Compound & System & Method & Remark & Result \\
\hline
the product complex of the gas-phase ligand exchange ReCl5 + AlI3 → ReCl4I + AlClI2 & triplet & r²SCAN-D4//ωB97X-D3(BJ) & not checked against measurements; strong spin-orbit coupling is left out & enthalpy at 298 K relative to the separated reactants -114.9 kJ/mol \\
pristine (111) facet of Au & ordered monolayer of the thiol C6H5F9S (R-SH → RS* + ½ H2, R = 1H,1H,2H,2H-perfluorohexyl), grafting density 3.43 molecules/nm², 1 per simulation cell & optB88-vdW on rev-vdW-DF2 geometries & not checked against measurements; noisy by about 0.05 eV; without the herringbone reconstruction & work function of the uncoated surface 5.49 eV \\
S-adsorbed ZrN(100) (θ = 9.5 S/nm², initially adsorbate-free surface) & removal of one surface atom as Zr(g), lateral cell area of 0.84 nm² & RPBE//r²SCAN+rVV10 & not checked against measurements; a rebuilt layer, which a real surface needn't reach; an upper bound; the slab may be too thin & removal energy (at the easiest site found, with any ligands taken from the surface) 10.41 eV \\
product complex of the gas-phase protolysis Ir(hfac)(CO)2 + CH3OH → Ir(CH3O)(CO)2 + Hhfac & singlet; Hhfac: hexafluoroacetylacetone (enol), hfac: hexafluoroacetylacetonate & PW6B95-D3(BJ)//ωB97X-D3(BJ) & not checked against measurements & enthalpy at 298 K relative to the separated reactants 85.4 kJ/mol \\